Relaxed structures from a DFT study of Hf on Al's site in GaAl3P4 (P-43m)

They can include metastable forms and reference structures, such as a clean host or a free molecule. Learned potentials proposed many of the starting structures, and made any amorphous part.

A periodic cell (Al17Ga6HfP24, charge -1), relaxed in HSE06 with forces of up to 0.14 eV/Å left:
48
Lattice="-5.4726 -5.4726 5.4726 -5.4726 5.4726 5.4726 -5.4726 0 -10.9453" pbc="T T T"
P -6.913 1.26 -6.769
Al -8.208 -2.739 -5.464
Al -8.216 2.736 -5.476
Ga -5.469 -0.063 -5.438
P -9.528 -4.188 -4.151
P -6.861 -1.4 -4.056
P -9.572 1.392 -4.1
P -4.1 1.356 -4.104
Hf -10.975 -2.719 -2.728
Al -5.485 -2.739 -2.701
Al -8.181 0.046 -2.74
Al -2.737 -0.006 -2.734
Al -10.95 2.731 -2.734
P -6.854 -4.117 -1.357
P -4.101 -1.367 -1.364
P -12.324 1.39 -1.365
P -6.817 1.389 -1.362
P -9.562 4.08 -1.372
P -9.494 -1.278 -1.301
Al -8.202 -2.744 0.017
Ga -10.946 0.049 0.032
Ga -5.469 -0.01 0
Al -8.209 2.735 0.002
P -12.301 -1.386 1.356
P -6.842 -1.36 1.386
P -9.575 1.401 1.405
P -4.093 1.357 1.359
P -6.849 4.106 1.368
Al -10.937 -2.732 2.722
Al -13.655 -0.035 2.741
Al -8.212 0.006 2.738
Al -2.761 -0.042 2.723
Al -5.461 2.737 2.705
Al -5.49 -2.735 2.75
P -6.848 -4.117 4.107
P -9.586 -1.364 4.089
P -4.116 -1.392 4.108
P -6.845 1.401 4.068
Ga -5.457 0.054 5.43
Ga -5.464 5.421 5.441
Al -8.217 -2.747 5.454
Ga -10.952 -0.011 5.473
Al -8.209 2.735 5.472
P -6.926 -1.26 6.75
P -9.607 1.393 6.833
P -6.85 4.081 6.839
Al -8.236 0.056 8.207
P -9.55 -1.395 9.524

A periodic cell (Al17Ga6HfP24, charge +1), relaxed in DD-RSH-CAM with forces of up to 0.22 eV/Å left:
48
Lattice="-5.4726 -5.4726 5.4726 -5.4726 5.4726 5.4726 -5.4726 0 -10.9453" pbc="T T T"
P -6.926 1.279 -6.762
Al -8.176 -2.718 -5.503
Ga -5.436 -0.047 -5.427
Al -8.246 2.754 -5.439
P -9.501 -4.188 -4.177
P -6.846 -1.389 -4.081
P -9.583 1.37 -4.088
Hf -10.951 -2.726 -2.732
Al -5.467 -2.737 -2.715
Al -8.162 0.044 -2.749
Al -2.738 -0.012 -2.737
Al -10.947 2.742 -2.736
P -6.843 -4.104 -1.368
P -4.099 -1.372 -1.368
P -12.312 1.373 -1.383
P -6.824 1.387 -1.363
P -9.569 4.086 -1.369
P -9.485 -1.285 -1.284
Al -8.165 -2.756 0.043
Ga -10.967 0.05 0.048
Ga -5.47 -0.007 -0.004
Al -8.202 2.733 0.004
P -9.565 -4.104 1.379
P -12.307 -1.386 1.37
P -6.834 -1.361 1.389
P -9.566 1.391 1.391
P -4.105 1.368 1.368
P -6.847 4.102 1.367
Al -10.935 -2.739 2.735
Al -5.485 -2.74 2.738
Al -8.21 0.001 2.736
Al -2.773 -0.039 2.708
Al -5.481 2.735 2.715
Al -13.648 -0.037 2.764
P -6.856 -4.105 4.093
P -9.584 -1.362 4.083
P -4.113 -1.387 4.104
P -6.855 1.391 4.082
P -4.102 4.084 4.081
Al -8.255 -2.757 5.43
Ga -5.453 0.048 5.423
Ga -5.511 5.427 5.426
Ga -10.949 -0.008 5.473
Al -8.218 2.732 5.468
P -6.935 -1.285 6.756
P -9.596 1.387 6.836
P -6.851 4.087 6.841
Al -8.258 0.044 8.22

A periodic cell (Al17Ga6HfP24, charge -1, net moment 2 μB), relaxed in DD-RSH-CAM:
48
Lattice="-5.4726 -5.4726 5.4726 -5.4726 5.4726 5.4726 -5.4726 0 -10.9453" pbc="T T T"
P -6.926 1.261 -6.754
Al -8.201 -2.729 -5.472
Al -8.219 2.75 -5.476
Ga -5.481 -0.07 -5.427
P -9.503 -4.19 -4.179
P -9.574 1.385 -4.098
P -4.106 1.361 -4.104
P -6.859 -1.414 -4.049
Hf -10.965 -2.74 -2.727
Al -5.471 -2.739 -2.691
Al -8.205 0.013 -2.737
Al -2.737 0.011 -2.737
Al -10.946 2.736 -2.738
P -6.863 -4.111 -1.368
P -4.097 -1.356 -1.362
P -12.313 1.384 -1.379
P -6.839 1.392 -1.374
P -9.569 4.089 -1.367
P -9.498 -1.292 -1.278
Al -8.184 -2.741 0.034
Ga -10.947 0.033 0.029
Ga -5.473 0.02 -0.003
Al -8.206 2.739 0.006
P -12.3 -1.399 1.363
P -6.841 -1.347 1.387
P -9.579 1.41 1.401
P -4.086 1.363 1.37
P -6.847 4.119 1.361
Al -10.931 -2.738 2.737
Al -5.493 -2.739 2.734
Al -13.662 -0.043 2.73
Al -8.21 0.034 2.736
Al -2.764 -0.046 2.741
Al -5.477 2.736 2.694
P -4.091 4.068 4.05
P -6.844 -4.111 4.103
P -4.124 -1.405 4.11
P -9.579 -1.349 4.083
P -6.84 1.409 4.071
Al -8.235 -2.743 5.44
Ga -5.465 0.035 5.439
Ga -5.463 5.414 5.434
Ga -10.945 0.02 5.473
Al -8.21 2.738 5.469
P -6.922 -1.284 6.744
P -9.583 1.394 6.846
P -6.851 4.092 6.841
Al -8.214 0.018 8.204

A periodic cell (Al17Ga6HfP24, net moment 1 μB), relaxed in DD-RSH-CAM with forces of up to 0.16 eV/Å left:
48
Lattice="-5.4726 -5.4726 5.4726 -5.4726 5.4726 5.4726 -5.4726 0 -10.9453" pbc="T T T"
P -6.908 1.26 -6.765
Al -8.197 -2.739 -5.486
Al -8.223 2.732 -5.463
Ga -5.475 -0.063 -5.422
P -9.512 -4.212 -4.181
P -6.866 -1.407 -4.055
P -9.577 1.379 -4.094
P -4.099 1.359 -4.098
Hf -10.946 -2.726 -2.732
Al -5.48 -2.737 -2.696
Al -8.178 0.043 -2.731
Al -2.736 -0.003 -2.737
Al -10.946 2.736 -2.736
P -6.861 -4.11 -1.363
P -4.1 -1.366 -1.365
P -12.316 1.378 -1.38
P -6.82 1.397 -1.364
P -9.574 4.084 -1.365
P -9.498 -1.266 -1.278
Al -8.194 -2.743 0.03
Ga -5.469 -0.001 0
Al -8.207 2.736 0.004
Ga -10.951 0.054 0.05
P -12.303 -1.393 1.364
P -6.841 -1.362 1.385
P -9.571 1.409 1.408
P -4.087 1.363 1.363
P -6.847 4.107 1.364
Al -10.93 -2.735 2.728
Al -5.489 -2.737 2.742
Al -13.658 -0.044 2.745
Al -8.21 0.009 2.735
Al -2.762 -0.042 2.728
Al -5.468 2.735 2.696
P -6.848 -4.111 4.099
P -9.577 -1.363 4.087
P -4.118 -1.393 4.107
P -6.849 1.409 4.063
P -4.082 4.066 4.054
Al -8.226 -2.742 5.445
Ga -5.467 0.055 5.42
Ga -5.474 5.41 5.419
Ga -10.95 -0.001 5.469
Al -8.211 2.737 5.468
P -6.915 -1.268 6.751
P -9.599 1.396 6.833
P -6.846 4.085 6.838
Al -8.24 0.041 8.2

A periodic cell (Al17Ga6HfP24, charge -3), relaxed in DD-RSH-CAM:
48
Lattice="-5.4726 -5.4726 5.4726 -5.4726 5.4726 5.4726 -5.4726 0 -10.9453" pbc="T T T"
P -6.952 1.23 -6.708
Al -8.196 -2.734 -5.472
Al -8.213 2.77 -5.476
Ga -5.45 -0.084 -5.422
P -9.542 -4.117 -4.156
P -9.57 1.388 -4.103
P -4.108 1.368 -4.091
P -6.859 -1.42 -4.048
Hf -11.049 -2.753 -2.672
Al -5.469 -2.746 -2.688
Al -13.656 -0.002 -2.748
Al -8.216 0.004 -2.747
Al -2.738 0.01 -2.732
Al -10.945 2.723 -2.739
P -6.863 -4.107 -1.358
P -4.096 -1.357 -1.358
P -12.312 1.374 -1.376
P -6.845 1.385 -1.376
P -9.559 4.085 -1.38
P -9.505 -1.317 -1.298
Al -8.194 -2.746 0.03
Ga -10.944 0.021 0.018
Ga -5.477 0.017 0
Al -8.209 2.735 0.004
P -12.321 -1.376 1.371
P -6.843 -1.351 1.395
P -9.58 1.407 1.404
P -4.086 1.367 1.365
P -6.851 4.122 1.364
Al -10.949 -2.729 2.734
Al -5.485 -2.74 2.731
Al -13.689 0.002 2.725
Al -8.208 0.037 2.739
Al -2.746 -0.046 2.714
Al -5.473 2.741 2.696
P -6.847 -4.106 4.094
P -9.588 -1.351 4.078
P -4.097 -1.409 4.092
P -6.834 1.407 4.07
Al -8.226 -2.749 5.433
Ga -5.436 0.025 5.426
Ga -5.454 5.44 5.442
Ga -10.941 0.022 5.473
Al -8.2 2.737 5.468
P -6.9 -1.294 6.717
P -9.571 1.388 6.848
P -6.837 4.09 6.835
P -9.551 -1.397 9.521

A periodic cell (Al17Ga6HfP24, charge -2, net moment 3 μB), relaxed in DD-RSH-CAM:
48
Lattice="-5.4726 -5.4726 5.4726 -5.4726 5.4726 5.4726 -5.4726 0 -10.9453" pbc="T T T"
P -6.842 -1.371 -9.572
P -9.57 -1.398 -6.844
P -6.92 1.281 -6.746
Al -8.189 -2.747 -5.48
Al -8.234 2.73 -5.471
Ga -5.488 -0.05 -5.427
P -9.508 -4.176 -4.192
P -6.86 -1.418 -4.052
P -9.579 1.365 -4.096
P -4.105 1.363 -4.095
Hf -10.948 -2.728 -2.72
Al -5.474 -2.737 -2.691
Al -8.205 0.009 -2.728
Al -2.739 0.001 -2.737
Al -10.944 2.722 -2.74
P -6.852 -4.112 -1.363
P -4.1 -1.358 -1.357
P -12.309 1.367 -1.384
P -6.841 1.397 -1.376
P -9.58 4.098 -1.371
P -9.486 -1.289 -1.256
Al -8.192 -2.753 0.027
Ga -10.947 0.031 0.044
Ga -5.488 0.008 -0.002
Al -8.216 2.746 -0.003
P -12.324 -1.394 1.369
P -6.842 -1.361 1.394
P -9.574 1.415 1.405
P -4.099 1.363 1.361
P -6.848 4.115 1.36
Al -10.94 -2.727 2.728
Al -5.482 -2.733 2.744
Al -13.682 -0.01 2.733
Al -8.207 0.023 2.735
Al -2.747 -0.01 2.736
Al -5.477 2.736 2.695
P -6.847 -4.11 4.095
P -9.577 -1.357 4.078
P -6.844 1.412 4.073
P -4.091 4.062 4.052
Al -8.229 -2.749 5.444
Ga -5.47 0.022 5.43
Ga -5.46 5.431 5.43
Ga -10.937 0.006 5.47
Al -8.202 2.748 5.476
P -6.926 -1.301 6.733
P -9.58 1.395 6.844
Al -8.213 0.009 8.194

A periodic cell (Al17Ga6HfP24, charge -1), relaxed in DD-RSH-CAM:
48
Lattice="-5.4726 -5.4726 5.4726 -5.4726 5.4726 5.4726 -5.4726 0 -10.9453" pbc="T T T"
P -6.922 1.261 -6.775
Al -8.206 -2.743 -5.46
Al -8.217 2.736 -5.477
Ga -5.466 -0.058 -5.44
P -9.525 -4.178 -4.135
P -6.86 -1.402 -4.058
P -9.568 1.392 -4.096
P -4.095 1.361 -4.102
Hf -10.988 -2.719 -2.725
Al -5.482 -2.738 -2.703
Al -8.177 0.044 -2.74
Al -2.738 -0.007 -2.734
Al -10.949 2.728 -2.735
P -6.853 -4.112 -1.361
P -4.098 -1.37 -1.364
P -12.326 1.39 -1.369
P -6.821 1.394 -1.365
P -9.561 4.081 -1.377
P -9.489 -1.29 -1.314
Al -8.198 -2.743 0.015
Ga -10.947 0.038 0.023
Ga -5.471 -0.01 0
Al -8.211 2.737 0.001
P -12.303 -1.392 1.357
P -6.846 -1.363 1.391
P -9.577 1.399 1.401
P -4.092 1.362 1.361
P -6.853 4.104 1.369
Al -10.936 -2.732 2.724
Al -13.651 -0.034 2.742
Al -8.211 0.01 2.738
Al -2.765 -0.043 2.719
Al -5.463 2.737 2.704
Al -5.49 -2.733 2.75
P -6.852 -4.113 4.104
P -9.581 -1.366 4.083
P -4.111 -1.399 4.109
P -6.844 1.401 4.07
Ga -5.455 0.048 5.434
Ga -5.463 5.431 5.447
Al -8.218 -2.746 5.453
Ga -10.949 -0.01 5.472
Al -8.207 2.735 5.475
P -6.932 -1.264 6.757
P -9.604 1.398 6.838
P -6.849 4.082 6.842
Al -8.239 0.056 8.208
P -9.552 -1.396 9.526
